{"compound": "(001)-oriented Bi4Sc5Se surface", "space_group": "No. 139", "system": "t_film = 14.6 Å", "method": "DFT-HSE06", "theoretical band gap [eV]": 0.00}
{"compound": "NbRhCo4", "space_group": "F-43m", "system": "neutral Rh-on-Nb antisite, 24-atom cell, from the pure elements", "method": "DFT-r2SCAN", "remark": "doubtful: it includes the strain energy of another functional's geometry", "E_f [eV]": 0.74}
{"compound": "Ru2Ca2O7", "space_group": "No. 141", "system": "ruthenium-site selenium (Se_Ru), 1/8 substitution", "method": "BEEF-vdW", "energy of substitution [eV]": 1.67}
{"compound": "Ga2SSe2", "space_group": "I41md", "system": "neutral S interstitial, 50-atom cell, from the pure elements", "method": "DFT-HSE06", "remark": "doubtful: it includes the strain energy of another functional's geometry", "E_f [eV]": 0.45}
{"compound": "SnIn2GeO7", "space_group": "No. 8", "method": "PBEsol+D3(BJ)", "theoretical band gap [eV]": 1.60}
{"compound": "SnCuLa3S7", "space_group": "No. 173", "system": "copper-site zinc (Zn_Cu), 1/4 substitution", "method": "vdW-DF2", "remark": "doubtful: it includes the strain energy of another functional's geometry", "energy of substitution [eV]": -0.17}
{"compound": "(11-20)-oriented Na2K3RbAs2 surface", "space_group": "No. 156", "system": "t_film = 8.0 Å", "method": "HLE16", "VBM depth below vacuum [eV]": 2.42}
{"compound": "(100)-oriented ZrCa2O4 surface", "space_group": "No. 55", "system": "t_film = 11.4 Å", "method": "DFT-PBEsol", "VBM depth below vacuum [eV]": 5.72}